DFT results

Formula	Space group	Case	Functional	Remark	Bulk modulus [GPa]	expt.
trigonal tellurium	P3₁21	-	AM05	-	32	bulk modulus 23 GPa (measurement temperature between 1 and 300 K)
K₃IBr₂	P3̄m1	-	PBE	-	12	-
BaSrZr₂O₆	Fm3̄m	constrained to the BaSrTi₂O₆ lattice	MACE-MPA-0 (machine-learned potential)	-	308	-
titanium(IV) carbide (TiC)	Fm3̄m	constrained to the HfC lattice	PBEsol	-	100	unstrained TiC (rock-salt, Fm-3m): bulk modulus 242 GPa
HfNbC2	P4/mmm	-	PBEsol	-	287	-
ScIn₂GaO₆	P6̄m2	-	PBE	-	159	-
Hg₃S₂Te	I4̄m2	-	PBE	-	44	-
Cd₃ZnSe₃Te	P3m1	-	PBEsol	-	52	-
ZrPdSn	F4̄3m	-	MS2	-	132	-
In₄P₃As	Cm	-	GFN1-xTB (tight binding)	-	64	-
GaAl₂P₃	I4̄m2	constrained to the GaAl₂As₃ lattice	PBEsol	-	50	-
In₂PAs	P3m1	-	SevenNet-0 (machine-learned potential)	-	50	-
cubic perovskite calcium metastannate	-	-	PBE	-	148	CaSnO3 (Pnma): bulk modulus 163 GPa
4H-Ge	P63/mmc	-	PBE	-	60	Ge (Fd-3m): bulk modulus 77.2 GPa (isothermal)
Hg₂ZnN₂	I4/mmm	-	PET-MAD-S 1.6 (machine-learned potential)	-	91	-
Ru₄GeC₃	R3m	-	PET-MAD-S 1.6 (machine-learned potential)	doubtful: it relaxed to a cell whose proportions differ from the given one's by over 8%	165	-
VTiGeSi₃	C2	-	PET-MAD-S 1.6 (machine-learned potential)	-	144	-
GaAlP₂	P3m1	constrained to the GaAlAs₂ lattice	PET-OMAD-S (machine-learned potential)	-	48	-
rock salt magnesium monoxide	-	-	PBEsol	-	161	bulk modulus 163 GPa (300 K, adiabatic)
LuIn₃	Pm3̄m	-	PBEsol	-	63	-
InAlAs2	P3m1	-	PBEsol	-	63	-
AuGa2	Fm-3m	-	PBEsol	-	87	-
MgGeN2	P3m1	-	PET-MAD-S 1.6 (machine-learned potential)	-	137	-
Cs2Te	P63/mmc	-	PBEsol	-	14	-
Ni₃AlBi	P6̄m2	-	MACE-MPA-0 (machine-learned potential)	-	119	-
Mg₄SnZnO₆	P2/m	-	SevenNet-l3i5 (machine-learned potential)	-	119	-
TaSi4C5	R3m	-	PET-OMAD-S (machine-learned potential)	-	209	-
Li₂SrGa₂	I4/mmm	-	PBEsol	-	32	-
LuS	Fm-3m	on the lattice of YS	SevenNet-l3i5 (machine-learned potential)	-	68	-
BeCd2Te3	P3m1	-	PET-OMat-S (machine-learned potential)	-	39	-
face-centered cubic aluminium	-	initially I4/mmm	PBE	-	79	bulk modulus 70 GPa (typical value)
Fe₂Co₃Ni₃	P4̄m2	-	PET-OMat-S (machine-learned potential)	-	175	-